{"compound": "Au2SrBaAs2", "space_group": "Pnnm", "method": "r2SCAN+rVV10", "V/N [A^3/atom]": 25.7}
{"compound": "SnMn4NbTiSb", "space_group": "P4/mmm", "system": "(103) surface plane", "method": "DFT-r2SCAN", "WF [eV]": 3.64}
{"compound": "V6Sr5O18", "space_group": "C2/m", "method": "DFT-r2SCAN", "enthalpy of formation [eV/atom]": -2.94}
{"compound": "NbSe", "space_group": "P4/nmm", "method": "r2SCAN+rVV10", "enthalpy of formation [eV/atom]": -0.67}
{"compound": "Cd2AuCs", "space_group": "R3m", "system": "(0001) surface plane", "method": "DFT-r2SCAN", "surface energy σ [J/m^2]": 0.26}
{"compound": "OsSbTe", "space_group": "P2_1", "method": "r2SCAN+rVV10", "magnetic moment per atom [μ_B/atom]": 0.00}
{"compound": "VRuO5", "space_group": "P2_1/c", "method": "r2SCAN+rVV10", "density [g/cc]": 5.34, "formation energy ΔEcp relative to the most competing phases [meV per atom]": 21, "cohesive energy Ec [eV/atom]": 5.47}
{"compound": "chalcopyrite SnZnSb2", "method": "r2SCAN+rVV10", "modulus of rigidity [GPa]": 27, "E-modulus [GPa]": 69}
{"compound": "MgGa2TiO6", "space_group": "P-1", "method": "DFT-r2SCAN", "calculated minimum direct energy gap [eV]": 3.46}
{"compound": "ZrMnBe2B2", "space_group": "P-3m1", "method": "DFT-r2SCAN", "K0 [GPa]": 172}
{"compound": "MnK2H4", "space_group": "Pnma", "method": "DFT-r2SCAN", "density [g/cc]": 1.85, "formation energy ΔEcp relative to the most competing phases [meV per atom]": 1, "cohesive energy Ec [eV/atom]": 2.26}
{"compound": "FeSrAsO", "space_group": "Cmc2_1", "method": "DFT-r2SCAN", "magnetic moment per atom [μ_B/atom]": 0.00}
{"compound": "Al3Mo2Sr3", "space_group": "Pm", "method": "DFT-r2SCAN", "remark": "the magnetic order is undecided", "maximum local moment m_max [Bohr magnetons]": 0.05, "saturation magnetisation μ_0M_s [T]": 0.00, "absolute spin polarisation at the Fermi level [%]": 3}
{"compound": "Cu5Fe3", "space_group": "P4/mmm", "method": "DFT-r2SCAN", "enthalpy of formation [eV/atom]": 0.11}
{"compound": "K2PdH4", "space_group": "I4/mmm", "method": "the RPA on a reaction (on r2SCAN's orbitals)", "average H2 desorption energy for complete release (RPA) [eV per molecule]": 1.05}
{"compound": "Rh4FeCu3O9", "space_group": "Cmc2_1", "method": "r2SCAN+U", "enthalpy of formation [eV/atom]": -0.99}
{"compound": "V3Ni2Si", "space_group": "Fd-3m", "method": "DFT-PBEsol", "modulus of rigidity [GPa]": 47, "E-modulus [GPa]": 132}
{"compound": "TaB6", "space_group": "R-3m", "method": "DFT-r2SCAN", "calculated bandgap energy [eV]": 0.00}
{"compound": "Li4Ba4MgB30", "space_group": "P4/m", "method": "DFT-r2SCAN", "density [g/cc]": 3.88, "cohesive energy Ec [eV/atom]": 5.54, "N(EF) [per eV per atom]": 0.07}
{"compound": "SrI2", "space_group": "P4_2/mnm", "system": "type: fluorite", "method": "the RPA on a second structure type (on r2SCAN's orbitals)", "RPA relative energy of the fluorite structure [meV per atom]": 11, "magnitude of the RPA total-energy difference vs. the CaF₂-type phase [meV per atom]": 11}
{"compound": "FeRu", "space_group": "P-6m2", "method": "DFT-r2SCAN", "K0 [GPa]": 217}
{"compound": "Mg2PbO4", "space_group": "R3m", "method": "DFT-r2SCAN", "V/N [A^3/atom]": 12.0}
{"compound": "Ga2La3P", "space_group": "Cmmm", "method": "DFT-HSE06", "calculated bandgap energy [eV]": 0.00}
{"compound": "TiNb4Se8", "space_group": "P63/mmc", "method": "r2SCAN+rVV10", "V/N [A^3/atom]": 20.6}